{"compound": "clean W(110) vs. a-Si₃N₄ bearing 4.3 NH₂/nm² and 4.3 NH/nm²", "system": "initial uptake of HfCl4 after the inhibitor benzenethiol (100 Pa; a full layer wherever it stays), under 10 Pa of precursor", "method": "transition-state theory on r2SCAN+rVV10 (no better than guessing on published processes)", "remark": "this method missed its lab check on sticking probabilities; first steps on ideal surfaces, not a film's selectivity; one patch of a glass that a learned potential made; the limits are for a further step that takes 1 s or no time; the slab has a lower form; this approach missed its lab check on selectivity; uptake on Si3N4 may be too high; uptake on W(110) may be too high", "lower limit of log10 of the uptake-rate ratio W(110)/Si₃N₄ at 150 °C": -3.7, "lower limit of log10 of the uptake-rate ratio W(110)/Si₃N₄ at 250 °C": -6.4, "lower limit of log10 of the uptake-rate ratio W(110)/Si₃N₄ at 350 °C": -8.2, "upper bound for the uptake rate on W(110) relative to that on Si₃N₄, as log10, at 150 °C": 0.0, "upper bound for the uptake rate on W(110) relative to that on Si₃N₄, as log10, at 250 °C": 0.0, "upper bound for the uptake rate on W(110) relative to that on Si₃N₄, as log10, at 350 °C": 0.0}